Simulation summary

We ran HSE on threefold-coordinated oxygen vacancy adjacent to Ta and La in HfO2 at Δμ(O) = −2.5 eV (remark: Fermi level 2 eV below the conduction edge) and found that its defect formation energy is 4.08 eV.